{"compound": "delta-Al3Ni2", "system": "neutral Al-site vacancy (11-fold site), 30 atoms/cell", "method": "RPBE", "average DOS within approximately ±0.4 eV of the Fermi level [states/eV per atom]": 0.374}
{"compound": "CrN", "space_group": "I4/mmm", "method": "PBEsol", "remark": "doubtful", "average DOS within approximately ±0.4 eV of the Fermi level [states/eV per atom]": 0.648}
{"compound": "TaW2S6", "system": "nanosheet", "method": "r2SCAN", "average DOS within approximately ±0.4 eV of the Fermi level [states/eV per atom]": 0.318}
{"compound": "Ag5CuSn2", "space_group": "Pm", "system": "Sn-site Pb (site 1 of 2), x_Pb = 25%", "method": "LDA", "average DOS within approximately ±0.4 eV of the Fermi level [states/eV per atom]": 0.267}
{"compound": "ZrTiSe2Te2", "space_group": "Pm", "method": "rev-vdW-DF2", "average DOS within approximately ±0.4 eV of the Fermi level [states/eV per atom]": 0.380}
{"compound": "PtPdSi2", "space_group": "Pmn21", "system": "Si-site Sb (site 2 of 2), x_Sb = 25%", "method": "r2SCAN", "average DOS within approximately ±0.4 eV of the Fermi level [states/eV per atom]": 0.315}
{"compound": "HfZrTaSe6", "system": "neutral Se-site vacancy (next to 2 Hf and 1 Ta) in a sheet, 27 atoms/cell", "method": "PBE", "average DOS within approximately ±0.4 eV of the Fermi level [states/eV per atom]": 0.430}
{"compound": "Ca3LaSi8", "space_group": "P-4m2", "system": "Si-site Al (site 1 of 4), x_Al = 6.25%", "method": "LDA", "average DOS within approximately ±0.4 eV of the Fermi level [states/eV per atom]": 0.322}
{"compound": "SrPtAs (11-20)", "space_group": "P63/mmc", "system": "8.6 Å thick film", "method": "revPBE", "average DOS within approximately ±0.4 eV of the Fermi level [states/eV per atom]": 0.676}
{"compound": "tetragonal YC2", "space_group": "I4/mmm", "system": "Y-site Ca, sublattice concentration 1/8", "method": "LDA", "average DOS within approximately ±0.4 eV of the Fermi level [states/eV per atom]": 0.245}
{"compound": "Zn3Al5", "space_group": "P2/m", "method": "r2SCAN", "remark": "doubtful: the k-mesh, or the interpolation on it, may be too coarse", "average DOS within approximately ±0.4 eV of the Fermi level [states/eV per atom]": 0.295}
{"compound": "HfTaNb2N4", "space_group": "Pmm2", "system": "neutral Nb-on-Hf antisite, 32-atom cell", "method": "vdW-DF-C09", "average DOS within approximately ±0.4 eV of the Fermi level [states/eV per atom]": 0.268}
{"compound": "tetragonal LaC2", "system": "C-site N, sublattice concentration 1/16", "method": "PBEsol", "average DOS within approximately ±0.4 eV of the Fermi level [states/eV per atom]": 0.330}
{"compound": "δ3-MoN", "system": "neutral Mo-site vacancy (site 2 of 2), 32 atoms/cell", "method": "PBEsol", "average DOS within approximately ±0.4 eV of the Fermi level [states/eV per atom]": 0.446}
{"compound": "Ta2NbAl9", "space_group": "C2/m", "method": "PBE", "average DOS within approximately ±0.4 eV of the Fermi level [states/eV per atom]": 0.164}
{"compound": "ordered Ba0.5Sr0.5Cd", "space_group": "Fm-3m", "method": "LAK", "average DOS within approximately ±0.4 eV of the Fermi level [states/eV per atom]": 0.813, "energy of mixing ΔE_mix (reference states: SrCd and BaCd, both in space group Pm-3m) [meV/atom]": 5.950}
{"compound": "BaCdSnH2", "space_group": "P3m1", "system": "neutral Sn-site vacancy, 40 atoms/cell", "method": "r2SCAN", "average DOS within approximately ±0.4 eV of the Fermi level [states/eV per atom]": 0.082}
{"compound": "TaSiC2", "space_group": "P3m1", "system": "C-site As (next to 1 Si and 3 Ta), sublattice concentration 1/16", "method": "optB88-vdW", "average DOS within approximately ±0.4 eV of the Fermi level [states/eV per atom]": 0.279}
{"compound": "HfTaC2", "space_group": "P4/mmm", "method": "LDA", "average DOS within approximately ±0.4 eV of the Fermi level [states/eV per atom]": 0.238}
{"compound": "Si2GeC", "space_group": "P63mc", "system": "C-site B, sublattice concentration 1/8", "method": "PBE", "average DOS within approximately ±0.4 eV of the Fermi level [states/eV per atom]": 0.154}
{"compound": "Zr5CN4", "space_group": "R-3m", "system": "Hf substituting for Zr (site 3 of 3), 20% Hf", "method": "PBEsol", "average DOS within approximately ±0.4 eV of the Fermi level [states/eV per atom]": 0.293}
{"compound": "Cu3ZrZn2", "space_group": "P-3m1", "method": "LDA", "average DOS within approximately ±0.4 eV of the Fermi level [states/eV per atom]": 0.540}
{"compound": "HfTi2N3", "space_group": "P-3m1", "system": "Ti-site Sn, sublattice concentration 1/8", "method": "PBEsol", "average DOS within approximately ±0.4 eV of the Fermi level [states/eV per atom]": 0.398}
{"compound": "RhGe", "space_group": "P63mc", "method": "PBE", "average DOS within approximately ±0.4 eV of the Fermi level [states/eV per atom]": 0.550}